Computed values

| Compound | Space group | Case | Theory | Remark | Largest local spin magnetic moment μ_spin [μ_B] |
|---|---|---|---|---|---|
| Rb2VSe5 | C2 | (001) surface, 4.9 Å film | HSE06 | not the ground state | 1.140 |
| ZnO | F-43m, cubic | Ag substitutional on Zn (AgZn), 1-in-16 replacement | HSE06 | - | 0.232 |
| VCrRbCl6 | P312, trigonal | (11-20) surface, film thickness 12.4 Å | r2SCAN+rVV10 | - | 3.167 |
| Mn2Fe3Co2 | - | (110) film, about 11 Å thick (on the ordered crystal's own axes), with Pt for the outermost Co | PBEsol | doubtful | 2.619 |